DFT results

When RuScB₂ (No. 62) is calculated with r2SCAN, the magnitude of CQ(Ru) is 66.1 MHz, the highest Ru NQR frequency is 18.4 MHz, the B-site Vzz is -0.45 ×10²¹ V/m², the η of the EFG at B is 0.82, the magnitude of CQ(B) is 0.444 MHz and the highest B NQR frequency is 0.246 MHz. We ran r2SCAN on In₆LaSr (No. 25) and found that its magnitude of CQ(La) is 8.66 MHz and its highest La NQR frequency is 1.86 MHz. When CoMg₂SrH₈ (No. 164) is calculated with r2SCAN, the magnitude of CQ(Mg) is 4.28 MHz, the highest Mg NQR frequency is 1.28 MHz, the Co-site Vzz is -1.15 ×10²¹ V/m², the η of the EFG at Co is 0.00, the magnitude of CQ(Co) is 11.7 MHz and the highest Co NQR frequency is 2.51 MHz. When Cr₂ThB₆ (No. 71) is calculated with r2SCAN, the magnitude of CQ(Cr) is 20.9 MHz and the highest Cr NQR frequency is 10.9 MHz. When HfPu₂K₂Se₆ (No. 12) is calculated with r2SCAN+rVV10, the magnitude of CQ(Hf) is 194 MHz and the highest Hf NQR frequency is 38.2 MHz. When Pt₃NiGe (No. 62) is calculated with r2SCAN, the magnitude of CQ(Ge) is 35.8 MHz and the highest Ge NQR frequency is 5.97 MHz. We ran r2SCAN+rVV10 on RbNaB2Cl8 (R-3m) and found that its magnitude of CQ(Na) is 1.12 MHz, its highest Na NQR frequency is 0.560 MHz, its B-site Vzz is -0.189 ×10²¹ V/m², its η of the EFG at B is 0.00, its magnitude of CQ(B) is 0.186 MHz and its highest B NQR frequency is 0.093 MHz. We ran r2SCAN on CaPdAl9 (P63/mmc) and found that its magnitude of CQ(Pd) is 28.6 MHz and its highest Pd NQR frequency is 8.58 MHz. When Co₂Eu₂GeC (No. 71) is calculated with r2SCAN, the magnitude of CQ(Co) is 38.6 MHz, the highest Co NQR frequency is 7.83 MHz, the Ge-site Vzz is -12.9 ×10²¹ V/m², the η of the EFG at Ge is 0.68, the magnitude of CQ(Ge) is 60.9 MHz and the highest Ge NQR frequency is 9.76 MHz. We ran r2SCAN on Na2Ni2ZrS4 (P-1) and found that its magnitude of CQ(Ni) is 26.6 MHz, its highest Ni NQR frequency is 13.3 MHz, its Zr-site Vzz is 2.38 ×10²¹ V/m², its η of the EFG at Zr is 0.89, its magnitude of CQ(Zr) is 10.1 MHz and its highest Zr NQR frequency is 2.73 MHz. When C12H10CoKN10 (C2/c) is calculated with r2SCAN+rVV10, the magnitude of CQ(Co) is 3.99 MHz and the highest Co NQR frequency is 0.798 MHz. We ran r2SCAN on In₂Zn₂Y₃ (No. 12) and found that its magnitude of CQ(In) is 210 MHz and its highest In NQR frequency is 35.0 MHz. When HfZr4N5 (I4/m) is calculated with r2SCAN, the magnitude of CQ(Zr) is 6.01 MHz and the highest Zr NQR frequency is 1.76 MHz. We ran r2SCAN on ZnPd₅Sc₂ (No. 55) and found that its magnitude of CQ(Zn) is 7.44 MHz and its highest Zn NQR frequency is 2.23 MHz. We ran r2SCAN on SrZnV2O7 (P21/c) and found that its magnitude of CQ(Zn) is 10.0 MHz and its highest Zn NQR frequency is 2.76 MHz. We ran r2SCAN on TiHfAs (No. 139) and found that its magnitude of CQ(Ti) is 19.9 MHz, its highest Ti NQR frequency is 4.27 MHz, its As-site Vzz is 1.75 ×10²¹ V/m², its η of the EFG at As is 0.00, its magnitude of CQ(As) is 13.1 MHz and its highest As NQR frequency is 6.57 MHz. We ran r2SCAN on CaLaPt4In2 (P-6m2) and found that its magnitude of CQ(La) is 34.9 MHz, its highest La NQR frequency is 7.49 MHz, its In-site Vzz is 17.0 ×10²¹ V/m², its η of the EFG at In is 0.00, its magnitude of CQ(In) is 317 MHz and its highest In NQR frequency is 52.8 MHz. We ran r2SCAN on YCuAsO (P4/nmm) and found that its magnitude of CQ(O) is 0.808 MHz and its highest O NQR frequency is 0.242 MHz. When Ga₄Pt₃PdLa₂ (No. 115) is calculated with r2SCAN, the magnitude of CQ(Pd) is 150 MHz and the highest Pd NQR frequency is 45.0 MHz. We ran r2SCAN on PtNbTi₂N (No. 123) and found that its magnitude of CQ(Nb) is 96.8 MHz, its highest Nb NQR frequency is 16.1 MHz, its N-site Vzz is -0.10 ×10²¹ V/m², its η of the EFG at N is 0.00, its magnitude of CQ(N) is 0.051 MHz and its highest N NQR frequency is 0.038 MHz. When Sn₂AuPdBa (No. 129) is calculated with r2SCAN, the magnitude of CQ(Pd) is 10.6 MHz and the highest Pd NQR frequency is 3.17 MHz. We ran r2SCAN on Sr2Mg4Zn3Ga (P-4m2) and found that its magnitude of CQ(Ga) is 21.0 MHz and its highest Ga NQR frequency is 10.5 MHz. When CuMg₄ (No. 87) is calculated with r2SCAN, the magnitude of CQ(Cu) is 3.57 MHz and the highest Cu NQR frequency is 1.79 MHz. We ran r2SCAN on BiAu₉Ca₂ (No. 166) and found that its magnitude of CQ(Bi) is 530 MHz and its highest Bi NQR frequency is 88.3 MHz.